With r2SCAN ΔSCF on r2SCAN+rVV10 geometries, we obtain for a surface Co atom (bonded to 9 Co, and to N of the adsorbate; 0.2 Å above the adsorbate-free surface's top heavy atom; one of 3 alike) beside adsorbed atomic N on clean Co(0001) (adsorbed at a surface density of 1.19 × 10¹⁴ per cm²) (remark: about the mean of a spin-split line) a Co 2p3/2 BE shift from the substrate signal of 0.11 eV, an initial-state contribution to the substrate-referenced cobalt 2p3/2 binding-energy shift of 0.17 eV and a final-state contribution to the Co 2p3/2 core-level shift relative to the substrate peak of -0.06 eV.